Computed values

scalar-relativistic PBE0 predicts that a pair of neutral Te and Bi atoms in vacuum (zero of energy at infinitely separated atoms, lowest electronic state obtained) (remark: not checked against measurements; lacks spin-orbit coupling, which matters here) has a two-body interaction energy at 1.2 Å separation of 161.1 eV, a two-body interaction energy at 1.3 Å separation of 106.7 eV, a two-body interaction energy at 1.4 Å separation of 71.41 eV, a two-body interaction energy at 1.5 Å separation of 47.88 eV, a two-body interaction energy at 1.6 Å separation of 31.87 eV and a two-body interaction energy at 1.8 Å separation of 13.04 eV.

scalar-relativistic PBE0 predicts that a pair of neutral Mn and Ge atoms in vacuum (zero of energy at infinitely separated atoms, lowest electronic state obtained) (remark: not checked against measurements) has a two-body interaction energy at 0.6 Å separation of 694.1 eV, a two-body interaction energy at 0.7 Å separation of 414.2 eV, a two-body interaction energy at 0.8 Å separation of 256.6 eV, a two-body interaction energy at 0.9 Å separation of 159.5 eV, a two-body interaction energy at 1 Å separation of 99.68 eV and a two-body interaction energy at 1.1 Å separation of 63.37 eV.

scalar-relativistic MP2 predicts that an isolated pair of neutral Co and Bi atoms (lowest electronic state found, relative to the separate atoms) (remark: not checked against measurements; lacks spin-orbit coupling, which matters here; less sure, as one determinant describes the pair poorly) has a two-body interaction energy at 1.2 Å separation of 78.82 eV, a two-body interaction energy at 1.3 Å separation of 48.66 eV, a two-body interaction energy at 1.8 Å separation of 4.507 eV and a two-body interaction energy at 2 Å separation of 0.636 eV.

scalar-relativistic Hartree-Fock predicts that a pair of neutral Ge and Tc atoms in vacuum (zero of energy at infinitely separated atoms, lowest electronic state obtained) (remark: not checked against measurements) has a two-body interaction energy at 1.3 Å separation of 44.02 eV, a two-body interaction energy at 1.4 Å separation of 28.84 eV, a two-body interaction energy at 1.5 Å separation of 18.60 eV, a two-body interaction energy at 1.6 Å separation of 11.80 eV, a two-body interaction energy at 1.8 Å separation of 4.516 eV and a two-body interaction energy at 2 Å separation of 1.141 eV.

scalar-relativistic Hartree-Fock predicts that a pair of neutral Sb and Au atoms in vacuum (zero of energy at infinitely separated atoms, lowest electronic state obtained) (remark: not checked against measurements) has a two-body interaction energy at 0.9 Å separation of 529.0 eV, a two-body interaction energy at 1 Å separation of 337.6 eV, a two-body interaction energy at 1.1 Å separation of 219.7 eV, a two-body interaction energy at 1.2 Å separation of 143.7 eV, a two-body interaction energy at 1.3 Å separation of 93.40 eV and a two-body interaction energy at 1.4 Å separation of 60.17 eV.

scalar-relativistic MP2 predicts that a pair of neutral Xe and Pb atoms in vacuum (zero of energy at infinitely separated atoms, lowest electronic state obtained) (remark: not checked against measurements) has a two-body interaction energy at 0.45 Å separation of 6580.1 eV, a two-body interaction energy at 0.5 Å separation of 4798.4 eV, a two-body interaction energy at 0.6 Å separation of 2701.1 eV, a two-body interaction energy at 0.7 Å separation of 1582.8 eV, a two-body interaction energy at 0.8 Å separation of 977.1 eV and a two-body interaction energy at 0.9 Å separation of 619.4 eV.

scalar-relativistic PBE0 predicts that a pair of neutral As and Sr atoms in vacuum (zero of energy at infinitely separated atoms, lowest electronic state obtained) (remark: not checked against measurements) has a two-body interaction energy at 1.3 Å separation of 48.04 eV, a two-body interaction energy at 1.4 Å separation of 32.30 eV, a two-body interaction energy at 1.5 Å separation of 21.81 eV, a two-body interaction energy at 1.6 Å separation of 14.79 eV, a two-body interaction energy at 1.8 Å separation of 6.462 eV and a two-body interaction energy at 2 Å separation of 2.247 eV.

scalar-relativistic r²SCAN predicts that an isolated pair of neutral V and Re atoms (lowest electronic state found, relative to the separate atoms) (remark: not checked against measurements; r2SCAN's free V atom has a configuration that isn't the lowest in CCSD(T); lacks spin-orbit coupling, which matters here) has a two-body interaction energy at 1.6 Å separation of -0.975 eV and a two-body interaction energy at 1.8 Å separation of -3.119 eV.

scalar-relativistic Hartree-Fock predicts that a pair of neutral Rb atoms in vacuum (zero of energy at infinitely separated atoms, lowest electronic state obtained) (remark: not checked against measurements) has a two-body interaction energy at 3.5 Å separation of 0.424 eV.

scalar-relativistic Hartree-Fock gives a pair of neutral Si and Ge atoms in vacuum (zero of energy at infinitely separated atoms, lowest electronic state obtained) (remark: not checked against measurements) a two-body interaction energy at 1.8 Å separation of 1.209 eV and a two-body interaction energy at 2 Å separation of -0.689 eV.

scalar-relativistic CCSD(T) gives a pair of neutral Co and Ni atoms in vacuum (zero of energy at infinitely separated atoms, lowest electronic state obtained) (remark: not checked against measurements) a two-body interaction energy at 1.5 Å separation of 4.304 eV, a two-body interaction energy at 1.8 Å separation of -0.294 eV and a two-body interaction energy at 2 Å separation of -1.059 eV.

scalar-relativistic r²SCAN gives a pair of neutral H and Se atoms in vacuum (zero of energy at infinitely separated atoms, lowest electronic state obtained) (remark: not checked against measurements) a two-body interaction energy at 0.05 Å separation of 6614.8 eV, a two-body interaction energy at 0.07 Å separation of 4147.8 eV, a two-body interaction energy at 0.1 Å separation of 2435.9 eV, a two-body interaction energy at 0.125 Å separation of 1702.1 eV, a two-body interaction energy at 0.15 Å separation of 1241.7 eV and a two-body interaction energy at 0.2 Å separation of 712.4 eV.

scalar-relativistic MP2 predicts that a pair of neutral Rb and Zr atoms in vacuum (zero of energy at infinitely separated atoms, lowest electronic state obtained) (remark: not checked against measurements) has a two-body interaction energy at 0.35 Å separation of 6206.9 eV, a two-body interaction energy at 0.4 Å separation of 4342.8 eV, a two-body interaction energy at 0.45 Å separation of 3178.9 eV, a two-body interaction energy at 0.5 Å separation of 2288.1 eV, a two-body interaction energy at 0.6 Å separation of 1236.8 eV and a two-body interaction energy at 0.7 Å separation of 733.6 eV.

scalar-relativistic PBE0 predicts that a pair of neutral Zr and Xe atoms in vacuum (zero of energy at infinitely separated atoms, lowest electronic state obtained) (remark: not checked against measurements) has a two-body interaction energy at 0.35 Å separation of 8378.0 eV, a two-body interaction energy at 0.4 Å separation of 5749.1 eV, a two-body interaction energy at 0.45 Å separation of 4127.2 eV, a two-body interaction energy at 0.5 Å separation of 3073.3 eV, a two-body interaction energy at 0.6 Å separation of 1779.0 eV and a two-body interaction energy at 0.7 Å separation of 1042.9 eV.

scalar-relativistic MP2 gives a pair of neutral He and Ru atoms in vacuum (zero of energy at infinitely separated atoms, lowest electronic state obtained) (remark: not checked against measurements; less sure, as one determinant describes the pair poorly) a two-body interaction energy at 0.2 Å separation of 1765.1 eV.

scalar-relativistic PBE0 gives a pair of neutral Se and La atoms in vacuum (zero of energy at infinitely separated atoms, lowest electronic state obtained) (remark: not checked against measurements) a two-body interaction energy at 0.3 Å separation of 11095.5 eV, a two-body interaction energy at 0.35 Å separation of 7537.2 eV, a two-body interaction energy at 0.4 Å separation of 5166.6 eV, a two-body interaction energy at 0.45 Å separation of 3647.2 eV, a two-body interaction energy at 0.5 Å separation of 2667.4 eV and a two-body interaction energy at 0.6 Å separation of 1530.3 eV.